DFT results

compound & symmetry & theory & result \\
\hline
La2Ni6Al & P-3m1 & r2SCAN & ε′(633 nm) -2.2; ε″(633 nm) 24 \\
Y$_{2}$Sc$_{2}$Ge$_{2}$N & I4/mmm, tetragonal & r2SCAN & G-modulus 66.2 GPa; E-modulus 163 GPa; Poisson's ratio (μ) 0.23; ρ 5.07 g cm⁻³; bulk modulus 99.1 GPa; universal anisotropy factor A$_{U}$ 0.27 \\
K2NpW3O12 & R-3m & HSE06 & computed bandgap energy 2.36 eV \\
Ag$_{6}$NiF$_{8}$ & R$\bar{3}$, rhombohedral & r2SCAN+U & per-atom electron population of the occupied Ag(4d) states 9.9; occupied Ag 4d band center relative to the valence band maximum -1.20 eV; per-atom electron population of the occupied Ni(3d) states 8.2; occupied Ni 3d band center relative to the valence band maximum -2.33 eV; per-atom electron population of the occupied F(2p) states 5.7; occupied F 2p band center relative to the valence band maximum -3.60 eV \\